Calculated properties

1. an O vacancy near the interface of HfSiO4 on Si(001), 4.0 Å into the amorphous HfSiO4 from interface 1, the upper (001) face of Si against HfSiO4, at a site bonded to 2 Hf + 1 Si: r2SCAN (remark: one site in one model; includes a wider rearrangement of the stack; a nearby site is lower; a lower state of another sort isn't counted; the defect moves or rebonds away from this site; not converged with the cell's size; a lower structure may be missing; the same calculation in HSE06 missed its lab check) thermodynamic transition level ε(+2/+1) relative to the Si valence band maximum 0.28 eV
2. N_Si–H complex near the SiO2/Si(001) interface (model 2), 0.8 Å into the amorphous SiO2 from interface 1: HISS (remark: one site in one model; one charge is only metastable; includes a wider rearrangement of the stack; its rebonding leaves an atom further out short of a bond; its depth differs with its charge; the same calculation in HSE06 missed its lab check) thermodynamic transition level ε(+2/0) relative to the Si valence band maximum -0.33 eV, thermodynamic transition level ε(+1/0) relative to the Si valence band maximum -0.84 eV
3. Hf replacing Si near the interface of HfO2 on Si(001), 1.3 Å into the Si from interface 2, the lower (001) face of Si against HfO2, at a site bonded to 4 Si: HISS (remark: one site in one model; includes a wider rearrangement of the stack; not converged with the cell's size; its depth differs with its charge) thermodynamic transition level ε(+2/0) relative to the Si valence band maximum 0.78 eV
4. interstitial Si near the interface of Si4O5N2 on Si(001), 1.6 Å into the Si from interface 1, bonded to 5 Si at charge +2, bonded to 4 Si at charge -1: r2SCAN (remark: one site in one model; one charge is only metastable; the defect moves or rebonds away from this site; the same calculation in HSE06 missed its lab check) thermodynamic transition level ε(0/-1) relative to the Si valence band maximum 1.13 eV